First-principles data

K2AsF5 [Cmcm] | DFT (r2SCAN) | depth of the in-gap state of the self-trapped hole 3.85 eV | self-trapped hole (STH) binding energy 1.79 eV
Ce2N2Te [I4/mmm], U: 5, valence: 4 | r²SCAN+U, with Ce⁴⁺ and U = 5 eV | position of the lowest unoccupied 4f level (r2SCAN+U) 1.1 eV
YSiCl [Cmcm] | r²SCAN+rVV10 | E_exf 13.7 meV Å⁻²
NaScZrTe4 [R3m] | r²SCAN+rVV10 | E_exf 26.9 meV Å⁻² | exfoliation energy excluding the vdW contribution 11.6 meV Å⁻²
Ca2YPt [Pnma] | DFT-PBE | cell volume per atom 30 Å³/atom
TaSbO4 [C2/c] | DFT (r2SCAN) | density 7.41 g/cm^3 | formation energy ΔE_cp relative to the most competing phases 6 meV/atom | cohesive energy 6.06 eV/atom; vs measured: TaSbO4 (stibiotantalite, Pna21): density 7.46 g/cm³
(0001)-oriented EuGeF surface [R-3m] | DFT (r2SCAN) | specific surface energy 0.5 J/m2
AgNbTe2 [P63mc] | r²SCAN+rVV10 | E_f -0.3 eV/atom